Simulation summary

Calculations on AuO2 (gold dioxide) in P4_2/mnm, No. 136 with LDA yield an average DOS within approximately ±0.2 eV of the Fermi level of 0.389 states/eV per atom. With PBEsol, we obtain for CaPbP in P-6m2 an average DOS within approximately ±0.2 eV of the Fermi level of 0.424 states/eV per atom, a mean Fermi velocity ⟨v_F⟩ of 6.250 10⁵ m/s, an elastic stiffness constant C11 of 49.55 GPa, an elastic stiffness constant C12 of 117.5 GPa, an elastic stiffness constant C13 of 10.94 GPa and an elastic stiffness constant C33 of 61.54 GPa. With r²SCAN, we obtain for Ta5NbN3 in Cm, No. 8 an average DOS within approximately ±0.2 eV of the Fermi level of 0.324 states/eV per atom. With PBE, we obtain for ordered NiGe0.5Si0.5 in P2_1, No. 4 an average DOS within approximately ±0.2 eV of the Fermi level of 0.391 states/eV per atom. Calculations on Fe2PtNi in Pmmm, No. 47 (under biaxial strain of +1% in the (001) plane) with PBEsol yield an average DOS within approximately ±0.2 eV of the Fermi level of 0.642 states/eV per atom, a mean Fermi velocity ⟨v_F⟩ of 4.029 10⁵ m/s, a spin polarization near E_F of -44.59 %, a highest spin magnetic moment among all atomic sites of 2.715 μB, a strain energy per atom of 3.172 meV atom⁻¹ and an average in-plane stress (tensile positive) of 4.329 GPa. With rev-vdW-DF2, we obtain for SnZn3O4 in P4/mmm, No. 123 an average DOS within approximately ±0.2 eV of the Fermi level of 0.093 states/eV per atom. With MS2, we obtain for C16 Zr2Fe (shear strain of +3.38% between the [001] and [110] directions) an average DOS within approximately ±0.2 eV of the Fermi level of 0.813 states/eV per atom, a strain energy per atom of 1.991 meV atom⁻¹ and a shear stress of 1.143 GPa. Calculations on TaGe in P6_3/mmc, No. 194 with revTPSS yield an average DOS within approximately ±0.2 eV of the Fermi level of 0.889 states/eV per atom and a mean Fermi velocity ⟨v_F⟩ of 3.819 10⁵ m/s. Calculations on Ru2CuNi in Pmmm, No. 47 with PBEsol yield an average DOS within approximately ±0.2 eV of the Fermi level of 1.116 states/eV per atom and a mean Fermi velocity ⟨v_F⟩ of 3.399 10⁵ m/s. With PBE, we obtain for B31 nickel monosilicide (under 4.5 GPa) an average DOS within approximately ±0.2 eV of the Fermi level of 0.248 states/eV per atom. With PBE, we obtain for delta-AuSn in P6_3/mmc, No. 194 an average DOS within approximately ±0.2 eV of the Fermi level of 0.334 states/eV per atom and a mean Fermi velocity ⟨v_F⟩ of 11.48 10⁵ m/s. With PBE, we obtain for CaGa in Cmcm an average DOS within approximately ±0.2 eV of the Fermi level of 0.529 states/eV per atom, a direction-averaged Drude plasma frequency of 4.067 eV and an orientationally averaged ρλ figure of merit of 17.83 10⁻¹⁶ Ω m².